Simulation summary

With r2SCAN+rVV10, we obtain for the neutral tellurium vacancy (site 6 of 8) in MgCd3Hg4Te8 [Pm, no. 6] (32 atoms/cell) a calculated largest gap near EF of 0.693 eV and a calculated ε(lowest unoccupied) − ε(highest occupied) of 0.693 eV. Calculations on Eu2Sn2O7 [Fd-3m, no. 227] with PBEsol yield a D(E) averaged from about 0.4 eV below to about 0.4 eV above EF of 0.801 states/eV per atom, a spin polarisation near the Fermi level of 99.87 % and a maximum local spin moment of 6.068 μ_B. Calculations on antiperovskite Sr3NSb [Pm-3m, no. 221] with LDA yield a compression modulus of 57 GPa. Calculations on Ta2NbWS8 [P3m1] with HSE06 yield a D(E) averaged from about 0.4 eV below to about 0.4 eV above EF of 0.428 states/eV per atom. With HSE06, we obtain for W3FeS4 [P-1, no. 2] a calculated band gap of 0.8 eV. Calculations on a (100) surface slab of PdCu8 (≈12-Å-thick layer, film plane {110} in the underlying cubic frame, outermost Cu exchanged for Zn) with HSE06 yield a calculated band gap of 0.0 eV. Calculations on Mo5WGe6Si6 [Amm2] with PET-OMAD-S (machine-learned potential) yield a V/N of 14 Å³/atom. With HSE03, we obtain for CaLa4Te5 [I4/mmm, no. 139] a D(E) averaged from about 0.4 eV below to about 0.4 eV above EF of 0.476 states/eV per atom. With HSE06, we obtain for Mg substituting for Sn in Ca3CoIn3Sn2 [P-62m] (1 in 6) a D(E) averaged from about 0.4 eV below to about 0.4 eV above EF of 0.332 states/eV per atom. Calculations on niobium on the tin site (site 1 of 2) in SnSi3C2Ge2 [Pm, no. 6] (1 in every 4 substituted) with PBEsol yield a D(E) averaged from about 0.4 eV below to about 0.4 eV above EF of 0.222 states/eV per atom. With BLYP, we obtain for Heusler FeCo2Ge [Fm-3m] a D(E) averaged from about 0.4 eV below to about 0.4 eV above EF of 1.176 states/eV per atom and a maximum local spin moment of 2.760 μ_B. With LDA, we obtain for a neutral O interstitial in Hf2Zr2TaS10 [P-3m1] (45-atom cell, from the pure elements) (remark: doubtful: it includes the strain energy of another functional's geometry) a formation energy of -1.5 eV.